DFT results

lutetium scandium niobium oxide (Lu2ScNbO7) in Cm, #8
functional: r2SCAN meta-GGA
Sc-site bond length averaged over the 4 nearest neighbours: 2.007 Å

barium scandium oxide (Ba2Sc2O5) in P2_1/c, #14
functional: r2SCAN meta-GGA
Sc-site bond length averaged over the 4 nearest neighbours: 1.982 Å